Calculated properties

| compound | symmetry | case | functional | E_vac − E_F [eV] | observed |
|---|---|---|---|---|---|
| Ca2CoRhSn4 | No. 38 | (100)-oriented surface, top layer Sn, then CaCo | r²SCAN | 4.2 | - |
| Ti2S3 (dititanium trisulfide) | No. 12 | (10-1)-oriented surface, top layer Ti2S3, then Ti2S3 | r²SCAN | 4.6 | - |
| TiV3O8 | No. 8 | (010)-oriented surface, top layer TiV3O8, then TiV3O8 | r²SCAN | 5.0 | - |
| LaRhIn | No. 189 | (0001)-oriented surface, top layer La3Rh, then Rh2In3 | r²SCAN | 2.8 | - |
| EuCuO2 | R-3m | (10-11) surface, ending in half a plane of Eu over O | r²SCAN | 2.2 | - |
| Ca3YV4O12 | No. 6 | (100)-oriented surface, top layer 2 O, then O | r²SCAN | 3.6 | - |
| Ba2NiIrIn4 | No. 38 | (100)-oriented surface, top layer a half layer of In, then In and BaIr | r²SCAN | 4.1 | - |
| Ta5Mn | P4/mmm | (100) surface, ending in half a plane of Ta over Ta2Mn | r²SCAN | 3.5 | - |
| La2Sb | No. 139 | (110)-oriented surface, top layer a half layer of La, then LaSb | r2SCAN+rVV10 | 3.1 | - |
| LaMn2Si2B | No. 123 | (100)-oriented surface, top layer LaMnB, then MnSi2 | r²SCAN | 3.4 | - |
| La2Co3NiP4 | No. 115 | (101)-oriented surface, top layer 0.5 La (out of 2 La), then NiP | r²SCAN | 3.7 | - |
| CaIrZn3 | No. 129 | (001)-oriented surface, top layer Zn, then 2 Ca | r²SCAN | 3.5 | - |
| CaMn4Al8 | No. 139 | (110)-oriented surface, top layer CaMn2, then 2 Al, 2 Al and 2 Mn | r²SCAN | 3.3 | - |
| Sr11Mg2Si10 | No. 12 | (001)-oriented surface, top layer a half layer of Sr, then Si | r²SCAN | 2.9 | - |
| CoRh4Ga3 | No. 47 | (011)-oriented surface, top layer CoRh, then RhGa | r²SCAN | 4.2 | - |
| CaLa2Ag3 | No. 123 | (103)-oriented surface, top layer CaLa2Ag3, then CaLa2Ag3 | r²SCAN | 2.9 | - |
| NpPd3 | No. 221 | (111)-oriented surface, top layer NpPd3, then NpPd3 | r²SCAN | 3.8 | - |
| β-moly disilicide | - | (10-11)-oriented surface, top layer a half layer of Si, then Si | r²SCAN | 4.7 | MoSi2 (I4/mmm): work function 4.73 eV |
| Sr2IrPd3Sn4 | No. 115 | (101)-oriented surface, top layer PdSn, then PdSn and PdSn | r²SCAN | 4.5 | - |
| Fe3Al2B2 | No. 10 | (10-1)-oriented surface, top layer Al, then Fe | r²SCAN | 4.4 | - |
| NdFe4Sb12 | No. 204 | (110)-oriented surface, top layer a half layer of Sb, then Sb | r²SCAN | 4.7 | - |
| Y3Mg3AgAu2 | No. 189 | (10-10)-oriented surface, top layer a half layer of YMgAg, then Mg | r²SCAN | 3.1 | - |
| UTeSe | Pnma | (101) surface, ending in Te over U | r2SCAN+rVV10 | 5.0 | - |
| HfTi2Ni4Sb4 | No. 121 | (101)-oriented surface, top layer Sb, then Ni | r²SCAN | 4.6 | - |
| Cu2Cr3GeS8 | No. 166 | (01-12)-oriented surface, top layer Cr2S4, then Cu | r²SCAN | 5.8 | - |
| BaAgZn | No. 187 | (10-10)-oriented surface, top layer a half layer of Zn, then Ag | r²SCAN | 3.5 | - |
| Hf2NbSi2 | No. 127 | (110)-oriented surface, top layer Hf, then 2 Nb | r²SCAN | 4.2 | - |
| Au2TiTe3 | No. 12 | (100)-oriented surface, top layer Au, then Te | r2SCAN+rVV10 | 4.6 | - |
| Y2CoGa8 | No. 123 | (001)-oriented surface, top layer 2 Ga, then YGa | r²SCAN | 4.3 | - |
| CaNiAs | No. 187 | (10-11)-oriented surface, top layer Ni, then Ca | r²SCAN | 3.6 | - |
| VCr2C2 | No. 63 | (010)-oriented surface, top layer a half layer of C, then a half layer of C and 2 Cr | r²SCAN | 5.2 | - |
| CaRh2Sn2 | No. 129 | (101)-oriented surface, top layer 2 Ca, then RhSn | r²SCAN | 2.7 | - |